crystal & system & method & remark & long-range migration enthalpy Em from the ground-state site, q = +2 [eV] \\
\hline
O-site vacancy in 1:2 In:Zn amorphous oxide (cation atomic ratio) & 156-atom sample no. 5 & DD-PBE0 & a learned potential made the glass; not checked against measurements; the highest saddle's energy is only estimated & 1.12 \\
O-site vacancy in 5:1 Ga:Zn amorphous oxide (cation atomic ratio) & 174-atom sample no. 8 & DD-PBE0 & a learned potential made the glass; not checked against measurements & 1.80 \\